Calculated properties

F interstitial in 2:1:1 (In:Ga:Zn) amorphous In-Ga-Zn oxide, fluoride site at q = -1, bond lengths F–Zn 2.10 and 2.19 Å, F–In 2.26 Å, EF at the CBM, relative to ½F₂; HSE06 (relaxed in HSE06) (remark: a learned potential made the glass; not checked against measurements; one site in one model); E_f (q = -1) -2.92 eV
gas-phase dissociative ionization e⁻ + ZrCl(NMe2) → Zr(NMe2) + Cl⁺ + 2 e⁻; B2GP-PLYP-D3(BJ)//ωB97X-D3(BJ) (remark: not checked against measurements; a ground state's spin is unsure); thermochemical threshold at 0 K 18.15 eV
amorphous In-Ga-Zn-O (In:Ga:Zn = 1:2:1), O atom (bonded to 2 Ga and 2 Zn at 1.87 to 2.15 Å), quenched structure 4, no defects; r2SCAN with semicore states (remark: such values missed their lab check; a learned potential made the glass); ¹⁷O quadrupolar coupling constant C_Q -3.81 MHz
reaction InI₂(g) → InI(g) + I(g); PBE0-D3(BJ)//ωB97X-D3(BJ) (remark: not checked against measurements); energy required to break the bond at T = 0 K 1.11 eV
zinc blende AlSb, Ga_Al defect, under the most favourable growth conditions for the dopant, Δμ_Ga = -0.41 eV and Δμ_Al = -0.48 eV relative to the elemental phases; r2SCAN+rVV10 with HSE06 band edges (remark: not checked against measurements); formation energy in the 0 charge state with the Fermi level at the valence band maximum 0.02 eV; formation energy in the -2 charge state with the Fermi level at the valence band maximum 4.20 eV; ΔHf (EF = E_VBM + Eg/2) 0.02 eV
amorphous In-Ga-Zn oxide (In:Ga:Zn = 3:1:2), O atom (neighbours In at 2.08 Å (which has 6 O), In at 2.14 Å (5 O), In at 2.15 Å (5 O), In at 2.63 Å (5 O); 2.65 Å from the defect) at an O vacancy (charge 0; the missing O was bonded to 3 In; nearest metals In at 1.8 Å, In at 1.8 Å, In at 2.1 Å, Ga at 3.6 Å and Zn at 3.7 Å), 1 eV broadening, energy scale calibrated to ZnO's measured peak; LAK with a full core hole on r2SCAN geometries (remark: not checked against measurements; a learned potential made the glass); absolute height of the 1st of 2 peaks in the oxygen K-edge absorption spectrum 1.07 Mb; peak absorption cross section at the oxygen K edge (2nd peak out of 2) 0.63 Mb
the aqueous oxidation of the Si-Si bond of SiH2(SiH3)-SiH3 (a cluster model of silicon) by H2O2 with HF, 3 further explicit waters, etchant at 1 mol/L, its parts already together, one-step oxidation; LC-ωPBE-D3(BJ)/SMD//B3LYP-D4 (remark: this method missed its lab check; the change with temperature is unreliable); base-10 logarithm of the per-bond Eyring rate in s⁻¹ at 80 °C and a pre-associated etchant concentration of 1 mol L⁻¹ -10.9
diamond-cubic Ge (#227), Al_Ge defect, global-minimum configuration found for each charge state; HSE06 hybrid DFT; ΔV_rel (q = -1, EF = EV) 2.7 Å^3; defect relaxation volume in charge state -1 at EF = E_CBM -5.4 Å^3; dE_f/dε_∥ ((001) biaxial strain, tension positive, charge state -1, EF = E_VBM) -16 meV/%; slope of defect formation energy vs. tensile strain, uniaxial stress along [110], charge -1, Fermi level at the valence band edge -8 meV/%